CoNiGe in P3m1, trigonal by DFT (r2SCAN) -> density of states within about 0.2 eV of the Fermi level 0.516 states/eV per atom, spin polarisation near the Fermi level -14.38 %, largest spin moment on one atom 1.214 μB
WMoN2 in P-3m1, trigonal, shear strain of +5.4% between the [0001] and [11-20] directions by DFT (PBE) -> density of states within about 0.2 eV of the Fermi level 0.443 states/eV per atom, mean Fermi velocity 7.184 10⁵ m/s
costibite CoSbS by optB88-vdW -> density of states within about 0.2 eV of the Fermi level 0.181 states/eV per atom
Ag6ZnSn in Pmm2, orthorhombic, -1.2% biaxial strain parallel to (100) by DFT (PBEsol) -> density of states within about 0.2 eV of the Fermi level 0.324 states/eV per atom, mean in-plane stress, positive in tension -2.257 GPa